Q: What does RPBE give for Ni at the coincidence interface of Mo(110) with N-terminated WC-type TaN(0001) (one solute atom per 1.05 nm², matched at 15:14 surface cells, rotated by 0.4°, TaN strained by 1.4% and -0.7%) (remark: not checked against measurements; an idealized interface, with no sites tried inside the TaN)?
A: The min E_seg vs. substitutional solute in bulk Mo (E_seg < 0: segregation favored) is -0.51 eV.

Task: estimate the r2SCAN+rVV10 result for a Ge dangling bond (backed by two Si and one Ge) near the interface of SiO2 on relaxed Si0.25Ge0.75(001) (0.9 Å into the Si0.25Ge0.75 from interface 1, total charge 0, reaction: Ge• + HF → Ge-F + H) (remark: one path at one site in one model; the released atom ends up bonded, not free; an end point may not be fully relaxed; not checked against measurements).
Answer: E_IS relative to neutral DB + HF(g) -0.37 eV and E_TS − E(DB⁰) − E(HF, gas) 0.80 eV

Q: What does r2SCAN+rVV10 give for the reaction Si-O + NH3 → Si-NH2 + H-O of one molecule with one Si-O bond in amorphous Si44O66 (SiOₓ, x = 1.5) (at one 1.63 Å Si–O bond picked for a low product, with the attacked Si bonded to 4 O, and the leaving O to 2 Si at 153° to the bond, with the molecule next to it before reaction) (remark: the glass is a bond-switching model)?
A: The distance between the attacked Si and the leaving O is 1.64 Å, the Si–N distance (attacked atom to the molecule's N) is 3.57 Å, the distance between the N of the molecule and the transferred H is 1.02 Å and the O(leaving)–H(transferred) distance is 3.55 Å.

Task: estimate the r²SCAN result for the germanium–sulfur complex (Ge(Al)–S(N)) in w-AlN (in the q = 0 charge state) (remark: such values missed their lab check).
Answer: average initial-state N 1s core-level shift (CLS, binding-energy scale) from pristine bulk for 2 atoms in the shell 2.3 Å from the defect center, lower in value of the shell's 2 environments -0.27 eV, initial-state ΔE_B(N 1s) w.r.t. perfect crystal (one atom at r = 2.3 Å from defect center, higher-valued of 2 site types at this r) 0.13 eV, initial-state N 1s core-level binding-energy shift relative to the perfect crystal (single atom 4.1 Å from the defect center, lower value of the 2 inequivalent sites at that distance) -0.27 eV, mean N 1s BE shift vs. defect-free bulk in the initial-state approximation (2 atoms 4.1 Å from the defect centre, higher-valued of 2 groups at this distance) -0.09 eV, initial-state chemical shift of the nitrogen 1s binding energy for one atom 4.4 Å from the centre of the defect, referenced to the perfect lattice 0.22 eV and initial-state chemical shift of the nitrogen 1s binding energy for one atom 5.6 Å from the centre of the defect, referenced to the perfect lattice 0.27 eV